Calculated properties

| Crystal | Theory | Carbon-hydrogen distance in the activated complex (bond being broken) [Å] | Length of the forming H-O bond in the transition state [Å] | TS imaginary mode frequency with a frozen slab (absolute value) [cm⁻¹] | net Bader charge of the adsorbate at the transition state [e] | Change in forward activation energy on including zero-point energy [eV] |
|---|---|---|---|---|---|---|
| CH2CCHC(CH2)O* + O* → CH2C(O)CHCCH* + OH* on Mo(110) | rev-vdW-DF2 | 1.50 | 1.24 | 1452 | -2.84 | -0.14 |